Simulation summary

Crystal; Space group; Case; Method; Remark; Result
ordered W0.5Mo0.5S2; #160; +2% biaxial strain in the (0001) plane; GFN1-xTB (tight binding); -; CBM effective mass 0.80 mₑ
GaAl2Sb3; #44; -; PET-OMat-S (machine-learned potential); -; "G_VRH 28.98 GPa; isotropic Young's modulus in the Voigt–Reuss–Hill (VRH) scheme 72.49 GPa"
NbSi6C7; #160; -; DFT-r2SCAN; -; average DOS within approximately ±0.4 eV of the Fermi level 0.161 states/eV per atom
NbWAl6; P4/mmm; -; DFT-PBEsol; -; cell volume per atom 15.3 Å^3/atom
nickel monosilicide (NiSi); #198; on the lattice of IrSi; DFT-PBE; -; average DOS within approximately ±0.2 eV of the Fermi level 0.418 states/eV per atom
MgCd3Zn3Se7; #160; +3% biaxial strain in the (0001) plane; PET-OMat-S (machine-learned potential); -; "energy difference ΔE with respect to the unstrained lattice 12.84 meV/atom; direction-averaged in-plane stress σip (positive for tension) 2.439 GPa"
BaPbTi2O6; #123; on the lattice of SrPbTi2O6; DFT-PBE; doubtful; harmonic average of the effective mass of holes over crystal directions 0.865 mₑ
RuNiAl2; #123; +4.5% shear strain between [100] and [001]; WC; -; "average DOS within approximately ±0.2 eV of the Fermi level 0.350 states/eV per atom; average electron speed at the Fermi level 5.276 10⁵ m/s"